Simulation summary

Formula & Symmetry & Case & Functional & Formation energy [eV per atom] \\
\hline
yttrium nickel boride (YNi3B2) & P6/mmm & no spin & r²SCAN & -0.46 \\
ZrAl3C3 & P63/mmc & - & r²SCAN+rVV10 & -0.45 \\